Simulation summary

- tetragonal P42/nmc HfO2 with Ca substituting 3.12% of the cation sites and charge-compensating vacancies on 1.56% of the O sites, zero pressure, one Hf31CaO63 SQS: PBEsol (remark: not checked against measurements) shortest edge of the pseudocubic cell 5.059 Å, middle edge of the pseudocubic cell 5.060 Å, longest edge of the pseudocubic cell 5.159 Å
- bare TiN(100), reaction Ru(dmbd)(CO)3 → Ru(dmbd)(CO)2* + CO* (Ru(dmbd)(CO)3 = tricarbonyl(2,3-dimethylbutadiene)ruthenium) at a full inhibitor layer of 3-hexyne (bound by hexyne → C6H9* + ½ H2; 2.8 per nm²), 1.78 nm² cell, gas at 10 Pa: transition-state theory on optB88-vdW//r²SCAN+rVV10 (remark: not checked against measurements; an unconfirmed saddle; its electronic state is in doubt; with estimated vibrations) Arrhenius activation energy of the reaction from the adsorbed state (250 °C) 2.29 eV, log10 of the rate constant of the reaction from the adsorbed state in s⁻¹ (250 °C) -8.9, log10 of the reverse rate constant in s⁻¹ (250 °C) 4.2, log10 of the forward rate per site in s⁻¹, ignoring the reverse reaction (250 °C) -17.3
- clean p(2×2)-reconstructed Ge(100) surface with asymmetric (buckled) dimers after uptake of 7.8 Br atoms/nm², reaction HBr(g) → Br(surface) + 1/2 H2(g), cell area 1.28 nm²: RPBE//r²SCAN+rVV10 (remark: r2SCAN+rVV10 missed its lab check on metals; a rebuilt layer, which a real surface needn't reach) mean reaction energy (from zero up to this coverage) -0.68 eV
- an O vacancy with added 2 F near the interface of amorphous HfO2 on amorphous InGaZn4O7, 6.7 Å into the amorphous InGaZn4O7 from interface 1: r²SCAN (remark: one site in one model; a lower structure may be missing; a nearby site is lower; a lower state of another sort isn't counted; not checked against measurements) binding energy (positive if bound) relative to 2 free F atoms (Fermi level at the VBM of amorphous InGaZn4O7) 5.57 eV, binding energy (positive if bound) relative to 2 free F atoms (Fermi level at mid-gap of amorphous InGaZn4O7) 6.89 eV, binding energy (positive if bound) relative to 2 free F atoms (Fermi level at the CBM of amorphous InGaZn4O7) 8.21 eV